* Sc2Co3Al (P63/mmc), (10-10) surface, 8.7 Å film: HSE06 theoretical band gap 0.00 eV